According to DD-PBE0 on HSE06 geometries, Sr_Hf–Sr_Hf in HfO2 (hafnium oxide) (space group No. 29) (charge -1, spin 1/2, about C1 symmetry, nucleus: Sr with 8 O at 2.31 to 3.12 Å, part of the defect, 3.35 Å from the atom with the most spin) (remark: the electron may be partly the host's own) has a ⁸⁷Sr quadrupole coupling e²Qq/h of -60.9 MHz and a spin-up minus spin-down electron count in the atom's Voronoi cell of 0.000 electrons.

At the r2SCAN on HSE06 geometries level, an Ag_Ti center in tetragonal SrTiO3 (charge -2, spin 1/2, about Ci symmetry, nucleus: Sr with 12 O at 2.54 to 3.13 Å, 3.41 Å from the atom with the most spin, mean of 4 alike) (remark: some of the distortion may be the host's own) shows a ⁸⁷Sr quadrupole coupling e²Qq/h of -18.5 MHz and a spin-up minus spin-down electron count in the atom's Voronoi cell of -0.001 electrons.